Computed values

- amorphous In-Ga oxide (In:Ga = 2:1), In atom (bonded to 5 O; 3.55 Å from the defect) at an O vacancy (charge 0; the missing O was bonded to 2 In and 1 Ga; nearest metals In at 1.9 Å, In at 2.1 Å, Ga at 2.2 Å, In at 3.6 Å and In at 3.6 Å): LAK on r²SCAN geometries (remark: such values missed their lab check, which had only other elements; a learned potential made the glass; it may ionize in a larger cell) quadrupole coupling C_Q of ¹¹⁵In 224 MHz
- amorphous InGaZnO_x (In/Ga/Zn molar ratio 5/1/6), In atom (bonded to 6 O; 3.04 Å from the defect) at interstitial H (charge -1; as a hydroxyl; nearest metals Zn at 2.3 Å, In at 2.5 Å, Ga at 2.8 Å, In at 3.0 Å and Zn at 3.2 Å): DFT-r2SCAN (remark: such values missed their lab check, which had only other elements; a learned potential made the glass; it may ionize in a larger cell; metals trap two of the electrons, and in HSE06 such forms are almost never as stable as charge +1; includes a lasting rearrangement of the glass) quadrupole coupling C_Q of ¹¹⁵In 100 MHz, field-gradient asymmetry η 0.47
- amorphous InGaZnO_x (In/Ga/Zn molar ratio 10/1/1), In atom (bonded to 5 O; 2.49 Å from the defect) at an O vacancy holding two H (charge 0; as two H on metals; the missing O was bonded to 3 In and 1 Ga; nearest metals Ga at 1.8 Å, In at 2.3 Å, In at 2.4 Å, In at 2.5 Å and In at 3.6 Å): DFT-r2SCAN (remark: such values missed their lab check, which had only other elements; a learned potential made the glass; includes a lasting rearrangement of the glass) quadrupole coupling C_Q of ¹¹⁵In 150 MHz, field-gradient asymmetry η 0.54
- amorphous InZnO_x (In/Zn = 2/1), In atom (bonded to 5 O; to 6 O without the defect; 2.61 Å from the defect) at two interstitial H from a split H2 (charge 0; as one H on metal and a hydroxyl; the metals nearest to either H are Zn at 1.8 Å, In at 2.0 Å, Zn at 2.5 Å, In at 2.6 Å and In at 2.6 Å): HSE06 on r²SCAN geometries (remark: such values missed their lab check, which had only other elements; a learned potential made the glass) quadrupole coupling C_Q of ¹¹⁵In 231 MHz
- amorphous InGaO_x (In/Ga = 3/1), In atom (bonded to 5 O; to 6 O without the defect; 2.23 Å from the defect) at an O vacancy (charge 0; the missing O was bonded to 3 In; nearest metals In at 1.6 Å, In at 2.2 Å, In at 2.6 Å, In at 2.8 Å and Ga at 3.0 Å): DFT-r2SCAN (remark: such values missed their lab check, which had only other elements; a learned potential made the glass) quadrupole coupling C_Q of ¹¹⁵In -104 MHz, field-gradient asymmetry η 0.80
- amorphous In-Ga-Zn oxide (In:Ga:Zn = 5:1:3), In atom (bonded to 5 O at 2.08 to 2.21 Å), defect-free, quenched sample 5: r²SCAN with semicore states (remark: such values missed their lab check, which had only other elements; a learned potential made the glass) quadrupole coupling C_Q of ¹¹⁵In 281 MHz
- amorphous InZnO_x (In/Zn = 5/1), In atom (bonded to 6 O at 2.06 to 2.46 Å), pristine, quenched model 3: LAK on r²SCAN geometries (remark: such values missed their lab check, which had only other elements; a learned potential made the glass) quadrupole coupling C_Q of ¹¹⁵In 296 MHz
- amorphous In-Ga-Zn oxide (In:Ga:Zn = 3:2:1), In atom (with a share of the trapped electrons; neighbours O at 2.19, 2.25, 2.27 and 2.27 Å; nearest metal In at 2.98 Å; 2.76 Å from the defect) at interstitial H (charge -1; as a hydroxyl; nearest metals Ga at 2.5 Å, Ga at 2.6 Å, Ga at 2.6 Å, In at 2.8 Å and In at 2.8 Å): HSE06 on r²SCAN geometries (remark: such values missed their lab check, which had only other elements; a learned potential made the glass; it may ionize in a larger cell; metals trap two of the electrons, and in HSE06 such forms are almost never as stable as charge +1; includes a lasting rearrangement of the glass; the sign means little, as η is near 1) quadrupole coupling C_Q of ¹¹⁵In -144 MHz, field-gradient asymmetry η 1